First-principles data

PdAg$_2$F$_5$ (C2/c, no. 15), (110)-oriented surface, 9.6 Å thick layer
functional: GAM
remark: doubtful: it includes the strain energy of another functional's geometry
surface energy: 0.26 J/m²

AuCuSn3 (P-1), (010) surface, 13.8 Å film
functional: PET-OMat-S (machine-learned potential)
surface energy: 0.30 J/m²